Computed values

r2SCAN meta-GGA gives the (110) surface of AlPu3 (#221) a work function of 3.15 eV.
r2SCAN meta-GGA predicts that Y3NiGa10 (Pmmm) has a formation energy of -0.59 eV/atom.
phonons alone in r2SCAN, at 300 K predicts that La7Ni16 (#121) has a mean free path of electrons at 300 K in r2SCAN of 2.4 nm.
r2SCAN+rVV10 gives NiSe7Ta2 (#12) a density of 7.48 g/cm³, an energy above competing phases of 10 meV/atom, a cohesive energy of 4.75 eV/atom and a states at Fermi level of 0.12 per eV per atom.